Simulation summary

crystal; symmetry; system; method; result
NbMoRu2Co2; Cm; -1% biaxial strain in the (001) plane; r2SCAN meta-GGA; longest Nb bond length in the first coordination shell 2.978 angstrom
monoclinic Nb₂Mo₃Se₁₀; #8; -2.4% biaxial strain in the (001) plane; r2SCAN+D3(BJ); "longest Nb bond length in the first coordination shell 2.616 angstrom; (001) out-of-plane strain 0.802 %"
orthorhombic Nb₅Cr; #65; +1% biaxial strain in the (001) plane; r2SCAN meta-GGA; "longest Nb bond length in the first coordination shell 3.485 angstrom; (001) out-of-plane strain -1.057 %"
monoclinic HfNb₂MoC₄; #12; +0.75% uniaxial strain along [001]; r2SCAN meta-GGA; "longest Nb bond length in the first coordination shell 2.298 angstrom; mean transverse strain ε_trans -0.190 %"
KNbO3; Amm2; at 10 GPa; HSE06 hybrid DFT; "longest Nb bond length in the first coordination shell 2.059 angstrom; relative change in volume ΔV/V_0 -6.420 %"
monoclinic Ti₆NbAl₅; #10; at 8 GPa; r2SCAN meta-GGA; "longest Nb bond length in the first coordination shell 2.931 angstrom; relative change in volume ΔV/V_0 -5.594 %"
Nb6AlGaC2; Amm2; -; r2SCAN meta-GGA; longest Nb bond length in the first coordination shell 2.206 angstrom
orthorhombic NbRu₄Al₃; #65; -1.6% biaxial strain in the (100) plane; r2SCAN meta-GGA; "longest Nb bond length in the first coordination shell 3.051 angstrom; (100) out-of-plane strain 1.176 %"
Al2TaNbO8; Cm; -1% biaxial strain in the (100) plane; r2SCAN meta-GGA; "longest Nb bond length in the first coordination shell 2.286 angstrom; (100) out-of-plane strain 0.915 %"
orthorhombic Nb₆Cr₂Sn; #44; -1.5% biaxial strain in the (001) plane; r2SCAN meta-GGA; "longest Nb bond length in the first coordination shell 3.623 angstrom; (001) out-of-plane strain 1.573 %"
monoclinic Li₄Nb₄SO₇; #8; +2.25% biaxial strain in the (001) plane; r2SCAN meta-GGA; "longest Nb bond length in the first coordination shell 2.451 angstrom; (001) out-of-plane strain -0.899 %"
orthorhombic TiNb₂MoS₈; #44; at 0.5 GPa; r2SCAN+D3(BJ); "longest Nb bond length in the first coordination shell 2.464 angstrom; relative change in volume ΔV/V_0 -1.131 %"